Computed values

| compound | symmetry | case | method | remark | result |
|---|---|---|---|---|---|
| zinc-blende AlAs | F-43m | P on Al's site, neutral | DFT-r2SCAN | - | isotropic on-site force constant of P 7.3 eV/Å² |
| cubic AsB | No. 216 | phosphorus replacing boron, neutral charge state | DFT-PBEsol | rough, as its electronic state depends on the k-points; the force constants are rough | minimum principal value of the onsite force-constant tensor Φii of the phosphorus atom 12.6 eV/Å²; on-site force constant of P along the intermediate principal axis 12.6 eV/Å²; largest eigenvalue of the on-site force-constant matrix of P 14.0 eV/Å² |